Simulation summary

Task: estimate the r2SCAN on HSE06 geometries result for H at an interstitial site (H(i)) in diamond cubic elemental silicon (charge 0, spin 1/2, about D3d symmetry, nucleus: Si with 4 Si at 2.35 to 2.36 Å, 5.69 Å from the atom with the most spin, mean of 6 alike) (remark: this charge is never the stable one; probably depends on the cell's size).
Answer: integrated spin magnetization in the atom's Voronoi volume 0.012 electrons